{"formula": "freestanding (001)-oriented HfO₂ thin film 6 cation layers thick, cut from the ferroelectric orthorhombic Pca2_1 phase", "case": "polar axis c, with 2 × (O added as a peroxide) on each face per 26 Å² cell, faces named by its polarization as cut", "xc": "r2SCAN+rVV10", "remark": "not checked against measurements; the film left that phase as it relaxed, and what it became depends on the search", "mean bond length in cation layer 1 (counted from the polarization's positive face) [Å]": 2.101, "mean bond length in cation layer 2 (counted from the polarization's positive face) [Å]": 2.117, "mean bond length in cation layer 3 (counted from the polarization's positive face) [Å]": 2.120, "mean bond length in cation layer 4 (counted from the polarization's positive face) [Å]": 2.120, "mean bond length in cation layer 5 (counted from the polarization's positive face) [Å]": 2.117, "mean bond length in cation layer 6 (counted from the polarization's positive face) [Å]": 2.101}
{"formula": "freestanding (010)-oriented ZrO₂ thin film 5 cation layers thick, cut from the ferroelectric orthorhombic Pca2_1 phase", "case": "polar axis [001], no adsorbates", "xc": "r2SCAN+rVV10", "remark": "not checked against measurements; it may have no barrier to the lower form; only metastable", "mean bond length in cation layer 1 (counted from the face with the higher vacuum level) [Å]": 2.087, "mean bond length in cation layer 2 (counted from the face with the higher vacuum level) [Å]": 2.121, "mean bond length in cation layer 3 (counted from the face with the higher vacuum level) [Å]": 2.130, "mean bond length in cation layer 4 (counted from the face with the higher vacuum level) [Å]": 2.138, "mean bond length in cation layer 5 (counted from the face with the higher vacuum level) [Å]": 2.072}